Calculated properties

[PET-MAD-S 1.6 (machine-learned potential)] Cd5HgSSe5 in R3: mean atomic volume = 28 Å3/atom
[PBEsol] Pb2TiCaO6 in F-43m: formation enthalpy = -2.0 eV per atom